{"formula": "ordered Mg0.25Zn0.75Se", "sg": "P-43m, #215", "case": "substitutional niobium on the zinc site (Nb_Zn), chemically ordered alloy", "xc": "DD-RSH-CAM", "minimum Nb–Se interatomic distance in charge state +3 [Å]": 2.41, "Nb off-site displacement, q = +3 [Å]": 0.02, "minimum Nb–Se interatomic distance in charge state +2 [Å]": 2.47, "Nb off-site displacement, q = +2 [Å]": 0.01, "minimum Nb–Se interatomic distance in charge state +1 [Å]": 2.54, "Nb off-site displacement, q = +1 [Å]": 0.01}